Simulation summary

Crystal & Symmetry & Case & Theory & Density of states within about 0.2 eV of the Fermi level [states/eV per atom] \\
\hline
Ag$_3$Al$_5$ & P4/mmm & (110) slab, film thickness 10.1 Å & MVS & 0.336 \\